DFT results

- tetragonal CrFePt6 [P4/mmm, tetragonal], -0.8% biaxial strain parallel to (110): r2SCAN D(E) averaged from about 0.2 eV below to about 0.2 eV above EF 0.975 states/eV per atom, spin polarisation of the electronic states near the Fermi level 35.60 %, largest atomic spin magnetic moment 3.543 μB, E_strain 1.685 meV per atom, average in-plane stress (tensile positive) -2.495 GPa
- Pt2Co3Si4 [P3m1]: r2SCAN D(E) averaged from about 0.2 eV below to about 0.2 eV above EF 0.548 states/eV per atom
- tetragonal BeSnSi2As4 [I-4, tetragonal]: mTASK D(E) averaged from about 0.2 eV below to about 0.2 eV above EF 0.445 states/eV per atom
- cubic Hf4Ta4MnFe7 [P-43m, cubic]: PBEsol D(E) averaged from about 0.4 eV below to about 0.4 eV above EF 0.692 states/eV per atom, spin polarisation of the electronic states near the Fermi level 44.77 %, modulus of rigidity (Hill average) 76.30 GPa, Young's modulus E in the Hill approximation 204.6 GPa, elastic stiffness c11 347.9 GPa, elastic stiffness c12 147.5 GPa
- C10HgMn2O10 [P-1]: r2SCAN electron effective mass m* 3.86 m_0
- orthorhombic Rh5CoAl6 [Cmmm, orthorhombic]: SevenNet-l3i5 (machine-learned potential) formation energy from the elements -1.0 eV per atom
- hexagonal PtAg3 [P63/mmc, hexagonal], P63/mmc starting geometry: r2SCAN crystallographic density Dx 11.78 g/cm3, mean nearest-neighbor separation 2.673 Å, length of lattice vector a 4.546 Å, c 8.173 Å, shortest interatomic distance involving Pt 2.625 Å
- orthorhombic W3Mo4 [Fmm2, orthorhombic], under uniaxial strain of +1.6% in the [001] direction: r2SCAN length of lattice vector a 3.150 Å, lattice parameter b 4.452 Å, c 31.79 Å, crystallographic density Dx 13.94 g/cm3, mean nearest-neighbor separation 2.727 Å, distance from tungsten to the closest atom in its first coordination shell 2.727 Å
- orthorhombic Ti2BN [Cmcm, orthorhombic], under uniaxial strain of +3% in the [010] direction: PET-OMat-S (machine-learned potential) atomic volume 10 Å³ per atom
- tetragonal Sr4Zr3TiO12 [P4/mmm, tetragonal], pressurized to 2 GPa: r2SCAN atomic volume 14 Å³ per atom
- monoclinic Mg3CrN4 [C2/m, monoclinic]: HSE06 computed lowest direct band-gap energy E_dir 2.569 eV
- Pb4CdSe2Te3 [I4mm]: PBEsol formation energy from the elements -0.4 eV per atom
- tetragonal Sc2IrCo [P4/mmm, tetragonal], 67% unlike-species pairs, P4/mmm ordering: PBEsol net spin moment 0.1 μB/atom
- Cu2InAlS2Se2 [P1], at 4.5 GPa: HSE06 atomic volume 20 Å³ per atom
- monoclinic C30H18 [P21/c, monoclinic]: PBE0-1/3 computed lowest direct band-gap energy E_dir 4.519 eV
- monoclinic PtSeS [Pm, monoclinic], 46% unlike-species pairs, Pm ordering: rev-vdW-DF2 atomic volume 20 Å³ per atom